Task: estimate the PBEsol result for SnGeSi2O8 (space group Immm).
Answer: low-frequency dielectric constant 15

Task: estimate the PBEsol result for B₆Sb₅P (space group P31m) (remark: doubtful).
Answer: low-frequency dielectric constant 12

Q: What does r2SCAN give for PbMg₃SeTe₃ (space group Pmm2)?
A: The low-frequency dielectric constant is 9.

Q: What does r2SCAN give for K2MgH3F (space group Immm) (+2% biaxial strain in the (001) plane)?
A: The low-frequency dielectric constant is 7.